First-principles data

Calculations on a neutral N monovacancy (next to 3 Hf and 3 Ti) in HfTi2N3 (#164) (24-site supercell) with GGA-PBEsol yield an average DOS within approximately ±0.4 eV of the Fermi level of 0.401 states/eV per atom. Calculations on a neutral Sc-on-Au antisite in Sc2AuGaTe5 (#156) (36-site supercell) with rev-vdW-DF2 yield an average DOS within approximately ±0.4 eV of the Fermi level of 0.366 states/eV per atom. Calculations on MoAl5 (#2) with r2SCAN+D3(BJ)-ATM yield an average DOS within approximately ±0.4 eV of the Fermi level of 0.231 states/eV per atom. With GGA-PBE, we obtain for Au substituting for Ni in Fe7Ni (Im-3m) (1 in 4) an average DOS within approximately ±0.4 eV of the Fermi level of 0.922 states/eV per atom, a spin polarisation in the vicinity of the Fermi level of -28.32 %, a total spin moment m_s of the cell of 73.33 Bohr magnetons and a maximum local spin moment of 2.589 Bohr magnetons.